Calculated properties

At the ωB97M-V//ωB97X-D3(BJ) level, the gas-phase DEA reaction InCl(OH) + e⁻ → In(OH) + Cl⁻ (remark: not checked against measurements) shows a thermochemical threshold energy at 0 K of -1.58 eV.
At the RPBE + defect scattering theory level, interstitial Ni (Ni_i) in Al3Ni (No. 62) (remark: not checked against measurements) shows a residual resistivity in the dilute limit (averaged over directions) of 9.89 μΩ cm per at.%.
At the r2SCAN ΔSCF level, an O atom (neighbours Ga at 1.89 Å (which has 4 O), Zn at 2.08 Å (4 O), In at 2.14 Å (6 O), In at 2.40 Å (6 O)) in amorphous 4:1:1 indium-gallium-zinc oxide (defect-free, quenched sample 3) (remark: not checked against measurements; a learned potential made the glass) shows a core-level O 1s binding-energy shift (relative to its element's mean in the defect-free film) of 0.86 eV.
At the DFT-r2SCAN level, wurtzite GaN doped with 50% Sc on the cation sites ((0001) film at +2% biaxial strain, one quasi-random Ga24Sc24N48 cell) (remark: the same calculation in r2SCAN+rVV10 missed its lab check) shows an optical permittivity perpendicular to c of 5.98 and an optical permittivity along c of 6.24.
At the B2GP-PLYP-D3(BJ)//ωB97X-D3(BJ) level, the Lu(OH)2⁺ + OH⁻ channel in the electron-impact ion-pair dissociation of gas-phase Lu(OH)3 (remark: not checked against measurements) shows a thermochemical threshold energy at 0 K of 9.49 eV.
According to RPBE, Si at the Σ5 (310)[001] symmetric tilt grain boundary in bcc Mo (one solute atom per 0.78 nm²) (remark: the same calculation in r2SCAN missed its lab check) has a segregation energy from a substitutional site in bulk Mo (negative if bound) (most stable site) of -0.53 eV.
At the DFT-r2SCAN level, a Cu substitutional on Zn next to interstitial H (Cu_Zn–H_i) in B4 zinc oxide (charge +1, Cs symmetry, local vibrational mode: the highest of 4, mainly a stretch of O-H) shows an anharmonic fundamental wavenumber (along this mode alone) of 3336 cm-1, an anharmonic first-overtone wavenumber of 6461 cm-1, an anharmonic fundamental wavenumber (with D in place of H) of 2468 cm-1, an anharmonic H/D wavenumber ratio of 1.352 and an anharmonic change of the wavenumber (from the harmonic one) of -5.9 %.
According to optB88-vdW//r2SCAN+rVV10, the reaction MoCl5 → MoCl4* + Cl* on amorphous HfO2 surface with an OH density of 6.7 nm⁻² (1.19 nm² cell) (remark: r2SCAN+rVV10 missed its lab check on barriers; includes a rearrangement of the surface; one patch of a glass that a learned potential made; other bonds change too) has an activation barrier (from the adsorbed state) of 0.35 eV.
According to r2SCAN+rVV10, the reaction In-O + H2O → In-OH + H-O of one molecule with one In-O bond in a-InGaZnO4 (at one 2.19 Å bond picked as typical, with the attacked In bonded to 6 O, and the leaving O to 4 In at angles of 108°, 112° and 139° to the bond) (remark: a learned potential made the glass; other bonds change too) has a zero-point correction to the energy of the molecule beside the bond before it reacts (relative to the free gas and the empty glass) of 0.10 eV.
At the DFT-HSE06 level, an Al substitutional on Ga next to interstitial N (Al_Ga–N_i) in wurtzite gallium nitride (charge +2, spin 1/2, about C1 symmetry, nucleus: Ga with 4 N at 1.89 to 2.06 Å, 2.84 Å from the atom with the most spin) (remark: the isotropic part lacks core polarization) shows an isotropic ⁶⁹Ga hyperfine coupling a of 64.3 MHz and an axial ⁶⁹Ga hyperfine coupling b (A∥ = a + 2b) of 23.9 MHz.
According to scalar-relativistic r2SCAN, a neutral Sn atom interacting with a neutral Lu atom in vacuum (lowest electronic state found) has a highest occupied orbital energy (1.5 Å apart) of -4.42 eV, a highest occupied orbital energy (1.6 Å apart) of -4.42 eV, a highest occupied orbital energy (1.8 Å apart) of -4.46 eV, a highest occupied orbital energy (2 Å apart) of -4.13 eV, a highest occupied orbital energy (2.2 Å apart) of -4.29 eV and a highest occupied orbital energy (2.4 Å apart) of -3.95 eV.
At the scalar-relativistic MP2 level, a neutral Rb atom interacting with a neutral Ta atom in vacuum (lowest electronic state found, relative to the separate atoms) (remark: not checked against measurements) shows an interaction energy (0.6 Å apart) of 1659.3 eV, an interaction energy (0.7 Å apart) of 934.9 eV, an interaction energy (0.8 Å apart) of 561.8 eV, an interaction energy (0.9 Å apart) of 349.8 eV and an interaction energy (1 Å apart) of 222.7 eV.
According to transition-state theory with Eckart tunneling on ωB97M-V//ωB97X-D3(BJ), the bimolecular gas-phase exchange IrH(CO)4 + SiH2Cl2 → IrCl(CO)4 + SiH3Cl (remark: not checked against measurements; part of the path wasn't followed, so the barrier may be higher) has a log10 of the reaction probability per collision (100 °C, high-pressure limit) of -28.9, a log10 of the reaction probability per collision (200 °C, high-pressure limit) of -23.8, a log10 of the reaction probability per collision (300 °C, high-pressure limit) of -20.5 and a log10 of the reaction probability per collision (400 °C, high-pressure limit) of -18.2.
At the DFT-r2SCAN level, the V_Si–O complex in titanium disilicide (TiSi2) (No. 70) (O next to 1 Si and 2 Ti) (remark: rough, from a coarse k-mesh) shows a relaxation volume of 3.1 Å³.
According to PBEsol on rescaled r2SCAN geometries, cleavage on the (111) plane of RhAl (Pm-3m) (with a stepped cut in a cell of 4.21 × 7.29 Å) (remark: not checked against measurements) has a relaxed work of separation (both faces together, for the lowest structure found in r2SCAN) of 4.95 J/m².
At the PBE0-D3(BJ)//ωB97X-D3(BJ) level, the gas-phase dissociative electron attachment e⁻ + GeOCl2 → GeCl2 + O⁻ (remark: not checked against measurements) shows a thermochemical threshold energy at 0 K of 1.82 eV.